First-principles data

trigonal NiKO6I (space group P312, #149) by DFT (r2SCAN) -> arithmetic mean of the Voigt and Reuss shear moduli 33.51 GPa, E_VRH 85.50 GPa, elastic constant C11 190.2 GPa, elastic constant C12 73.94 GPa, elastic constant C13 24.08 GPa
tetragonal PuNTe (space group P4/nmm, #129), +1% biaxial strain in the (001) plane by hybrid DFT (HSE06) -> density of states N(E) averaged over approximately E_F ± 0.2 eV 0.372 states/eV per atom, degree of spin polarisation around E_F 6.57 %, largest single-site spin moment (m_max) 3.640 Bohr magnetons